Computed values

Formula  Space group  Method  Electron mass (at 5° from the normal to the bc plane) [m_e]  Electron mass (at 7° from c) [m_e]  Electron mass (at 8° from the normal to the ac plane) [m_e]
CsAg2NbCl8  P-1  r2SCAN+rVV10  0.90  2.0  15